Calculated properties

Compound  System  Functional  Remark  Calculated band gap of the slab (before the kick) [eV]
α-quartz SiO2(10-10) with 7.6 vicinal silanols per nm²  recoil ejection of O from the surface, kick along the outward normal to the O atom, which has 2 O-Si bonds to the surface and lies 1.12 Å below the highest atom, 1.31 nm² cell at 0 K  r²SCAN  on a coarse k-mesh that may miss the band edges  6.52